formula, system, method, remark, Ru–O bond length [Å], min. Ru-Ru bond distance [Å], longest Ru–Ru bond length [Å], ruthenium–platinum bond distance to the adsorbate [Å]
Ru(0001) with a quarter monolayer of atomic oxygen adsorbed at hcp hollows in a (2×2) arrangement, "surface Ru atom (bonded to O and 9 Ru, and to Pt of the adsorbate; 1.1 Å below the adsorbate-free surface's top heavy atom; one of 3 alike) beside intact adsorbed Pt(MeCp)Me3, coverage 0.99 per nm²", r2SCAN+rVV10, "partly dissociated, with a bond stretched by over 18%", 2.04, 2.52, 2.88, 2.75